DFT results

| Formula | Symmetry | System | Theory | Remark | Result |
|---|---|---|---|---|---|
| trigonal Ge5Si | #156 | silicon-site boron, 1 in 4 | DFT-PBEsol | doubtful: it includes the strain energy of another functional's geometry | substitution energy 0.96 eV |
| 2H-stannic sulfide | - | free-standing 2D crystal, 2 layers | PET-OMat-S+D3(BJ) (machine-learned potential) | - | cleaving energy 0.32 J/m^2 |
| orthorhombic barium monosilicide (BaSi) | #63 | (001) slab, 6.1 Å film | MACE-MPA-0 (machine-learned potential) | - | surface energy σ 0.48 J/m^2 |
| Bi2SSeTe | R3m | sheet, 3 layers | PBE+D3(BJ) | doubtful | IP 4.61 eV |